{"compound": "the reaction RuF4* → RuF3* + F* on Al-terminated RuAl(100) precovered with 7.4 C per nm²", "system": "1.07 nm² cell", "method": "optB88-vdW//rev-vdW-DF2", "remark": "the same calculation in rev-vdW-DF2 missed its lab check on clean surfaces' barriers; the surface itself rearranges; the layer rearranges into a lower form than its reference; the layer has a lower arrangement that the search missed; the search may have missed a lower arrangement of the layer; further bonds break past the saddle", "E_a of the reverse step, with the products adsorbed apart as the reference [eV]": 0.57}
{"compound": "reaction H2* → 2 H* on Ru(0001) precovered with 1.9 PhEt per nm²", "system": "1.59 nm² cell, PhEt: ethylbenzene", "method": "rev-vdW-DF2", "remark": "this method missed its lab check on clean surfaces' barriers", "E_a of the reverse step, with the products adsorbed apart as the reference [eV]": 0.74, "apparent activation barrier, referenced to the gas-phase reactant [eV]": -0.34}
{"compound": "the reaction Ni(CH2CHCH2)* → Ni(CH2CHCH)* + H* on Al/Ni-terminated NiAl(110) precovered with 6.4 Al(CH3) per nm²", "system": "0.94 nm² cell", "method": "optB88-vdW//rev-vdW-DF2", "remark": "the same calculation in rev-vdW-DF2 missed its lab check on clean surfaces' barriers; the layer rearranges into a higher form than its reference, and a lower one may exist; an adsorbed state may be short-lived", "E_a of the reverse step, with the products adsorbed apart as the reference [eV]": 0.13}
{"compound": "the reaction cyclo[CCHCHCHCH]* → cyclo[CCCHCHCH]* + H* on Al/Sc-terminated Al3Sc(111) precovered with 13.8 Al per nm²", "system": "1.16 nm² cell", "method": "r2SCAN+rVV10//rev-vdW-DF2", "remark": "the same calculation in rev-vdW-DF2 missed its lab check on clean surfaces' barriers; the surface itself rearranges; an adsorbed state may be short-lived", "E_a of the reverse step, with the products adsorbed apart as the reference [eV]": 0.84}
{"compound": "reaction MoF5* + BH2* → MoF4* + BH2F* on Mo(110) precovered with 23.2 B per nm²", "system": "slab area 1.12 × 10⁻¹⁴ cm² per cell", "method": "rev-vdW-DF2", "remark": "this method missed its lab check on clean surfaces' barriers; an adsorbed state may be short-lived; a ligand has nearly left the adsorbed molecule; a bond is so stretched that an adsorbate may be little more than its pieces; the barrier may be too low, as DFT didn't follow the whole path; only an estimate, as no saddle converged; further bonds break past the saddle", "E_a of the reverse step, with the products adsorbed apart as the reference [eV]": 1.97}
{"compound": "SiI3* → SiI2* + I* on O-precovered Co/Si-terminated CoSi(100) (7.7 O/nm²)", "system": "slab area 1.17 × 10⁻¹⁴ cm² per cell", "method": "r2SCAN+rVV10//rev-vdW-DF2", "remark": "the same calculation in rev-vdW-DF2 missed its lab check on clean surfaces' barriers; the surface itself rearranges; the energy of spin polarization is rev-vdW-DF2's; the layer rearranges into a lower form than its reference; the layer rearranges into a higher form than its reference, and a lower one may exist; the layer has a lower arrangement that the search missed; the saddle has no imaginary mode on a rigid slab; the slab's lower magnetic state isn't used", "E_a of the reverse step, with the products adsorbed apart as the reference [eV]": 0.98}
{"compound": "Si2H6* dissociation to SiH3SiH2* + H* on Si/Ir(111) with 7.8 Si atoms/nm²", "system": "slab area 1.03 × 10⁻¹⁴ cm² per cell", "method": "RPBE//rev-vdW-DF2", "E_a of the reverse step, with the products adsorbed apart as the reference [eV]": 1.38, "apparent activation barrier, referenced to the gas-phase reactant [eV]": 0.56}
{"compound": "the reaction HCl* + O* → OH* + Cl* on Al-terminated θ-CuAl2(001) precovered with 13.7 O per nm²", "system": "1.46 nm² cell", "method": "RPBE//rev-vdW-DF2", "remark": "the surface itself rearranges; the layer rearranges into a lower form than its reference; the layer has a lower arrangement that the search missed; the layer rearranges into a higher form than its reference, and a lower one may exist; may include a further rebuilding of the surface; the path may rise further; only an estimate, as no saddle converged", "E_a of the reverse step, with the products adsorbed apart as the reference [eV]": 2.97}
{"compound": "reaction SiH2Cl2* → SiHCl2* + H* on Si-terminated CoSi2(111) precovered with 6.3 CH2CHCH2 per nm²", "system": "slab area 1.12 × 10⁻¹⁴ cm² per cell", "method": "RPBE//rev-vdW-DF2", "remark": "the surface itself rearranges; an adsorbed state may be short-lived; the search may have missed a lower arrangement of the layer; the barrier may be too low, as DFT didn't follow the whole path; a lower path may have been missed", "E_a of the reverse step, with the products adsorbed apart as the reference [eV]": 1.17}
{"compound": "H abstraction from BH3* forming BH2* and H* on Rh(111) functionalized with 1.3 acac per nm²", "system": "1.57 nm² cell, acac: acetylacetonate", "method": "rev-vdW-DF2", "remark": "this method missed its lab check on clean surfaces' barriers; a bond is so stretched that an adsorbate may be little more than its pieces", "E_a of the reverse step, with the products adsorbed apart as the reference [eV]": 0.23}
{"compound": "the reaction Si2H6* + Br* → SiH3SiH2* + HBr* on Si-terminated C54-TiSi2(111) precovered with 8.8 Br per nm²", "system": "1.36 nm² cell", "method": "RPBE//rev-vdW-DF2", "remark": "the surface itself rearranges; an adsorbed state may be short-lived; the layer rearranges into a higher form than its reference, and a lower one may exist; the layer has a lower arrangement that the search missed; the barrier may be too high, as the path starts above the reactants' lowest state; the layer rearranges into a lower form than its reference; the search may have missed a lower arrangement of the layer; may include a further rebuilding of the surface; the layer is metastable", "E_a of the reverse step, with the products adsorbed apart as the reference [eV]": 1.04}